Calculations on skutterudite IrSb₃ (-2.4% biaxial strain parallel to (111)) with SOGGA yield an energy relative to the unstrained cell of 19.07 meV/atom and a mean in-plane stress, positive in tension of -5.295 GPa.

With DFT-HSE06, we obtain for tetragonal Zr₂NbRh (space group P4/mmm, #123) a calculated band gap of 0.0 eV.